Crystal  Symmetry  System  Theory  Remark  Result
beta-Si3N4  -  P_N defect, N site (Wyckoff 6h), charge state -2, off-centre P, phonon scattering by free carriers excluded, 1×10²⁰ defects cm⁻³, averaged over directions  r2SCAN + T-matrix and Boltzmann transport  this method missed its lab check on dopants that give free carriers; the defect's scattering is probably a little low; this method makes the pure crystal's conductivity far too high  kL (T = 300 K, boundary scattering length 20 nm) 15.5 W/m-K; kL (T = 300 K, boundary scattering length 100 nm) 27.8 W/m-K; kL (T = 300 K, boundary scattering length 1000 nm) 48.7 W/m-K
Ru2Al3  I4/mmm, #139  Zn diffusion via vacancies, substitutional on the Al site, paired with V_Al  optB86b-vdW on r2SCAN geometries  the same calculation in r2SCAN missed its lab check; an upper bound  Ea for diffusion at constant cv 0.80 eV
polar orthorhombic (Pca21) ZrO2 with Ba on 6.25% of the cation sites and Nb on 12.5% of the cation sites  -  unstressed, disorder represented by a single Zr26Nb4Ba2O64 quasirandom cell  r2SCAN+rVV10  -  mass density 6.078 g/cc; effective polar-mode frequency 283 cm^-1
non-crystalline In-Zn oxide of metal composition In:Zn = 5:1  -  O atom (neighbours Zn at 1.89 Å (which has 4 O), In at 2.06 Å (5 O), In at 2.16 Å (4 O), In at 2.45 Å (6 O); 2.31 Å from the defect) at an O vacancy holding one H (charge +1; as H on metal; the missing O was bonded to 3 In; nearest metals In at 2.1 Å, In at 2.3 Å, In at 2.4 Å, Zn at 3.1 Å and In at 3.8 Å)  r2SCAN  such values missed their lab check; a learned potential made the glass  ¹⁷O NMR quadrupolar coupling parameter C_Q -1.50 MHz; EFG asymmetry parameter η 0.75